[r²SCAN+rVV10] V7Cr (I4/mmm), (100) surface, 10.4 Å film: surface energy = 3.02 J/m²
[HSE06] Zn-kapellasite (H6Cu3ZnO6Cl2), V_H× defect, 36-atom cell (remark: doubtful): calculated widest gap near the Fermi level = 1.395 eV
[HSE06] Zn2Au5(110) (C2/c, No. 15), 9.1 Å film: density of states within about 0.2 eV of the Fermi level = 0.249 states/eV per atom
[r2SCAN] CoMn3Mo2 (R-3m, No. 166): lattice constant a = 4.605 Å, lattice constant c = 11.77 Å, density = 9.576 g/cm³, mean distance to the nearest neighbour = 2.448 Å, mean distance from Mn to its 6 nearest neighbours = 2.325 Å
[r2SCAN] AlCoLa(100) (P2_1/c, No. 14), 9.4 Å film: density of states within about 0.2 eV of the Fermi level = 0.787 states/eV per atom
[HSE06+D3(BJ)] Pt5Se7Te3 (P3m1), neutral Pt vacancy (site 2 of 5), 45-atom cell: density of states within about 0.4 eV of the Fermi level = 0.181 states/eV per atom
[r²SCAN-L] InTlCu2S4 (I-4, No. 82), Cd_In defect, 1 in 4: substitution energy = 0.34 eV
[PBEsol] In2Pd, (111) slab, about 7 Å thick, with Al for the outermost In (remark: doubtful): density of states within about 0.2 eV of the Fermi level = 0.414 states/eV per atom
[HSE06] tungsten(IV) telluride, S_Te defect in a sheet, 1 in 24 (remark: doubtful): ionization potential = 5.13 eV
[r²SCAN+SOC] RhRu3(100) (Imm2, No. 44), 4.0 Å film: density of states within about 0.2 eV of the Fermi level = 1.609 states/eV per atom
[BEEF-vdW] NiPd2Sb6 (P-31m, No. 162) (remark: doubtful: it includes the strain energy of another functional's geometry): formation energy = -0.17 eV per atom
[BEEF-vdW] ZrAuGa, (110) film, about 13 Å thick, with Tl for the outermost Ga: density of states within about 0.2 eV of the Fermi level = 0.642 states/eV per atom
[PET-OMat-S (machine-learned potential)] Pd12W (Im-3, No. 204), Au_Pd defect, 1 in 24: substitution energy = -0.03 eV
[PBEsol] LaCN2F, (110) slab, about 13 Å thick (on the ordered crystal's own axes), with H for the outermost F: ionization potential = 5.25 eV
[HSE06] Mg2SeTe(110) (P4/mmm, No. 123), 8.6 Å film: surface energy = 0.24 J/m²
[HSE06] SnCu3 (P6_3/mmc, No. 194), Mg_Sn defect, 1 in 6: density of states within about 0.4 eV of the Fermi level = 0.234 states/eV per atom
[PET-OMat-S (machine-learned potential)] Ge5Si (C2, No. 5), V_Si× defect, 48-atom cell, Si-rich: formation energy = 1.52 eV
[HSE06] Cu7Pd3(100) (C2/m, No. 12), 19.3 Å film (remark: doubtful: it includes the strain energy of another functional's geometry): surface energy = 1.50 J/m²
[PBEsol] Ga4Co5Mn(110) (P4/mmm, No. 123), 8.0 Å film: mean distance to the nearest neighbour = 2.404 Å, distance between the film's outermost nuclei = 6.462 Å, shortest distance between two atoms = 2.335 Å
[WC] In2Sn5 (Immm), (100) surface, 6.7 Å film (remark: doubtful): density of states within about 0.2 eV of the Fermi level = 0.449 states/eV per atom
[PBEsol] In4BaGe2(001) (P4_2/mnm, No. 136), 8.9 Å film: surface energy = 0.53 J/m²
[r2SCAN] GaZr4PN2(11-20) (P-6m2, No. 187), 6.6 Å film: density of states within about 0.2 eV of the Fermi level = 0.495 states/eV per atom
[LDA] cadmium monoxide (P6_3mc, No. 186), O_i× defect, 32-atom cell, O-rich (remark: doubtful: it includes the strain energy of another functional's geometry): formation energy = 1.06 eV
[r2SCAN] Sn6Ge9Si (Cm), neutral Ge vacancy (site 9 of 9), 32-atom cell: largest shift of a host atom = 2.085 Å